Calculated properties

Crystal & Symmetry & Case & Method & Formation energy from the elements [eV atom⁻¹] \\
\hline
Zn₄As₂Se & P4₂/nmc & - & r2SCAN+rVV10 & -0.36 \\
Cu₄ZnO₃ & Pmmm & - & r²SCAN & -0.75 \\
CoPd₂Pt & P6̄m2 & - & r²SCAN & 0.00 \\
Sc2Fe3Ge2Si3 & P4/mnc & - & r²SCAN & -0.44 \\
HfFe₄P₂ & P4₂/mnm & - & r²SCAN & -0.57 \\
InNbRuS₅ & I4̄ & - & r2SCAN+rVV10 & -0.85 \\
Na8CdIn6TiS16 & P2/m & - & HSE & -1.04 \\
NbNi₃P₃ & Cm & spin polarization neglected & r2SCAN+rVV10 & -0.55 \\